Computed values

compound & space group & system & functional & result \\
\hline
SnPtS2Se2 & - & sheet, +0.5% uniaxial strain in its plane, at right angles to a shortest lattice vector & GLLB-SC & hole mass (harmonic mean over directions) 0.447 m_e \\
InGa5Al2Se8 & P3m1 & -3% biaxial strain in the (0001) plane & PBE+D3(BJ) & hole mass (harmonic mean over directions) 0.384 m_e; energy relative to the unstrained cell 16.41 meV/atom; mean in-plane stress, positive in tension -3.613 GPa \\